Simulation summary

r²SCAN+rVV10 run on Cs2Ba2NH3 (space group R-3m) finished: crystal density = 4.43 g/cc, ΔE vs. competing phases = 56 meV atom⁻¹, cohesive energy of the solid = 2.71 eV/atom